DFT (r2SCAN) predicts that Pb₂CdS₃ in No. 71 ((001)-plane biaxial strain: +1.5%) (remark: without LO-TO splitting) has a top zone-centre optical mode of 233 1/cm.
hybrid DFT (HSE06) predicts that Al₃PAs₂ in No. 119 ((001)-plane biaxial strain: -1%) has a calculated smallest direct gap of 2.586 eV.
DFT (PBEsol) predicts that ordered GaSi₀.₂₅Ge₀.₇₅P in No. 8 has a frequency of the lowest Γ-point optical mode (negative values denote imaginary frequencies) of 60.20 1/cm.
HSE06+D3(BJ) predicts that ordered CuSn₀.₅Si₀.₅O₃ in No. 25 (at the lattice parameters of Cu₂SnGeO₆) has a net spin moment of 0.20 μ_B/atom.